Computed values

Compound	Space group	System	Functional	Remark	Result
gas-phase dissociation Si(O)MeF → SiMeF + O	-	-	B2GP-PLYP-D3(BJ)//ωB97X-D3(BJ)	not checked against measurements	bond dissociation energy at 0 K 6.23 eV
WOF₄* + Al* -> WOF₃* + AlF* on W (110)	-	-	r2SCAN+rVV10//rev-vdW-DF2	this method puts whole depositions too far uphill	surface reaction energy ΔE, each adsorbate in its own cell -1.58 eV
bare CoSi₂(111) slab whose topmost trilayer is Si–Co–Si	-	surface Si atom (bonded to 3 Co and 2 Si, and to Al of the adsorbate; level with the adsorbate-free surface's top heavy atom; one of 3 alike) beside reacted AlEt3 (split into C2H5Al (on Co and Si) and 2 × C2H5 (on Si)), adsorption density 0.91 nm⁻²	r2SCAN+rVV10	other products may be lower	minimum bond distance r_min(Si–Co) 2.19 angstrom; max. Si-Co bond distance 2.27 angstrom; Si-Si bond length (min) 2.54 angstrom; largest bond length d(Si–Si) 2.55 angstrom; length of the Si-Al bond to the adsorbed species 2.54 angstrom
LuAlSi	Cmcm	r2SCAN structure, axes a < c < b	HSE	-	specific Sharvin conductance, (111) plane 0.455 ×10¹⁵ S/m²